First-principles data

With r2SCAN, we obtain for In$_5$Ga$_5$Bi (P-6m2, no. 187) a CIELAB lightness of 92, a CIELAB a* (+ red, − green) of 0.00, a CIELAB b* (+ yellow, − blue) of -1 and a chroma in the CIE L*a*b* colour space of 1.
Calculations on ordered YSb$_{0.8}$As$_{0.2}$ (I4/mmm, no. 139) with r2SCAN+rVV10 yield a CIELAB lightness of 68, a CIELAB a* (+ red, − green) of 0.00, a CIELAB b* (+ yellow, − blue) of 1 and a chroma in the CIE L*a*b* colour space of 1.
Calculations on Sr2Ir4ZnSn3 (P-4m2) with r2SCAN yield a CIELAB lightness of 79, a CIELAB a* (+ red, − green) of 0.00, a CIELAB b* (+ yellow, − blue) of 3 and a chroma in the CIE L*a*b* colour space of 3.
Calculations on La$_2$Ir$_4$AlSn$_3$ (P-4m2, no. 115) with r2SCAN yield a CIELAB lightness of 75, a CIELAB a* (+ red, − green) of -1, a CIELAB b* (+ yellow, − blue) of 1 and a chroma in the CIE L*a*b* colour space of 1.
Calculations on BaCu5Au7 (Imm2) with r2SCAN yield a CIELAB lightness of 82, a CIELAB a* (+ red, − green) of 1, a CIELAB b* (+ yellow, − blue) of 7 and a chroma in the CIE L*a*b* colour space of 7.
Calculations on Th$_2$CuAuAl$_6$ (P4mm, no. 99) with r2SCAN yield a CIELAB lightness of 80, a CIELAB a* (+ red, − green) of 2, a CIELAB b* (+ yellow, − blue) of -2 and a chroma in the CIE L*a*b* colour space of 3.
Calculations on Ca$_3$InGa (Cmcm, no. 63) with r2SCAN yield a CIELAB lightness of 84, a CIELAB a* (+ red, − green) of 1, a CIELAB b* (+ yellow, − blue) of 12 and a chroma in the CIE L*a*b* colour space of 12.
Calculations on MgNi2Ga3 (Cmcm) with r2SCAN yield a CIELAB lightness of 77, a CIELAB a* (+ red, − green) of 2, a CIELAB b* (+ yellow, − blue) of 3 and a chroma in the CIE L*a*b* colour space of 4.
With r2SCAN, we obtain for SrMgSn (P-62m, no. 189) a CIELAB lightness of 81, a CIELAB a* (+ red, − green) of 3, a CIELAB b* (+ yellow, − blue) of 2 and a chroma in the CIE L*a*b* colour space of 3.
Calculations on V$_6$PdGe (Pm-3, no. 200) with r2SCAN yield a CIELAB lightness of 83, a CIELAB a* (+ red, − green) of 0.00, a CIELAB b* (+ yellow, − blue) of 3 and a chroma in the CIE L*a*b* colour space of 3.
Calculations on Ba$_2$MgCu$_3$Sn$_4$ (P-4m2, no. 115) with r2SCAN yield a CIELAB lightness of 70, a CIELAB a* (+ red, − green) of 4, a CIELAB b* (+ yellow, − blue) of -3 and a chroma in the CIE L*a*b* colour space of 5.
Calculations on MgCu$_4$Al$_3$ (P4/mmm, no. 123) with r2SCAN yield a CIELAB lightness of 88, a CIELAB a* (+ red, − green) of -1, a CIELAB b* (+ yellow, − blue) of -2 and a chroma in the CIE L*a*b* colour space of 2.
With r2SCAN, we obtain for LaAu$_2$Sb (Pmmn, no. 59) a CIELAB lightness of 77, a CIELAB a* (+ red, − green) of -1, a CIELAB b* (+ yellow, − blue) of 6 and a chroma in the CIE L*a*b* colour space of 6.
With r2SCAN, we obtain for LaMg$_2$Ru (Pnma, no. 62) a CIELAB lightness of 77, a CIELAB a* (+ red, − green) of -2, a CIELAB b* (+ yellow, − blue) of 0.00 and a chroma in the CIE L*a*b* colour space of 2.
Calculations on U2RhC2 (I4/mmm) with r2SCAN yield a CIELAB lightness of 76, a CIELAB a* (+ red, − green) of 1, a CIELAB b* (+ yellow, − blue) of 0.00 and a chroma in the CIE L*a*b* colour space of 1.
With r2SCAN, we obtain for Mg$_4$RuIrGe$_2$ (P-6m2, no. 187) a CIELAB lightness of 76, a CIELAB a* (+ red, − green) of -2, a CIELAB b* (+ yellow, − blue) of 4 and a chroma in the CIE L*a*b* colour space of 4.
With r2SCAN, we obtain for HfRh$_8$Sb$_2$ (Immm, no. 71) a CIELAB lightness of 82, a CIELAB a* (+ red, − green) of 0.00, a CIELAB b* (+ yellow, − blue) of 1 and a chroma in the CIE L*a*b* colour space of 1.
With r2SCAN, we obtain for Sr$_2$CaMg$_6$ (P6/mmm, no. 191) a CIELAB lightness of 85, a CIELAB a* (+ red, − green) of 3, a CIELAB b* (+ yellow, − blue) of 2 and a chroma in the CIE L*a*b* colour space of 4.
With r2SCAN, we obtain for LaScRuGe$_2$ (I-4m2, no. 119) a CIELAB lightness of 76, a CIELAB a* (+ red, − green) of 0.00, a CIELAB b* (+ yellow, − blue) of 4 and a chroma in the CIE L*a*b* colour space of 4.
With r2SCAN, we obtain for Zr$_5$Sn$_3$O (P6$_3$/mcm, no. 193) a CIELAB lightness of 75, a CIELAB a* (+ red, − green) of 2, a CIELAB b* (+ yellow, − blue) of 1 and a chroma in the CIE L*a*b* colour space of 2.
Calculations on YPdSn$_2$ (P4/nmm, no. 129) with r2SCAN yield a CIELAB lightness of 78, a CIELAB a* (+ red, − green) of 0.00, a CIELAB b* (+ yellow, − blue) of 0.00 and a chroma in the CIE L*a*b* colour space of 0.00.
With r2SCAN, we obtain for TiVMoRh (P4mm, no. 99) a CIELAB lightness of 84, a CIELAB a* (+ red, − green) of 0.00, a CIELAB b* (+ yellow, − blue) of 7 and a chroma in the CIE L*a*b* colour space of 7.
Calculations on LaYCu2Bi4 (P4mm) with r2SCAN+rVV10 yield a CIELAB lightness of 77, a CIELAB a* (+ red, − green) of 0.00, a CIELAB b* (+ yellow, − blue) of -2 and a chroma in the CIE L*a*b* colour space of 2.
Calculations on BaCaZn$_{17}$ (R3m, no. 160) with r2SCAN yield a CIELAB lightness of 88, a CIELAB a* (+ red, − green) of -1, a CIELAB b* (+ yellow, − blue) of -1 and a chroma in the CIE L*a*b* colour space of 1.